Simulation summary

Formula  Space group  Theory  Remark  Result
Cu2HfSe3  P21/m  r2SCAN+rVV10 shifted to the HSE06 gap  -  theoretical absorption threshold measured from the band-gap energy 0.05 eV; threshold energy for direct absorption of 10 per micrometer 1.98 eV; direct absorption coefficient at 589 nm 13 per μm; ideal solar conversion efficiency of a 0.5 micron thick PV cell without phonon-assisted absorption 28.4 %
Ba4SrSn3O12  No. 229  r²SCAN  metallic, and in good metals electrons carry most of the heat  Pugh's ratio B/G 2.08; speed of sound (longitudinal) 5.49 km s⁻¹; sound velocity vT (shear mode) 2.97 km s⁻¹; Debye velocity 3.32 km s⁻¹; θ_Debye 395 K; κph,min 1.0 W/mK
La2MoO4(SeO3)2  P-1  r²SCAN  -  hole effective mass at 14° from the normal to the ac plane 6.4 m0; hole effective mass mh* at 14° from [100] 34 m0
lithium peroxide  No. 136  r2SCAN shifted to the HSE06 gap  -  threshold energy for direct absorption of 1 per micrometer 5.82 eV; theoretical absorption threshold measured from the band-gap energy 0.41 eV; threshold energy for direct absorption of 10 per micrometer 6.10 eV; direct absorption coefficient at 589 nm 0.00 per μm; ideal solar conversion efficiency of a 0.5 micron thick PV cell without phonon-assisted absorption 0.0 %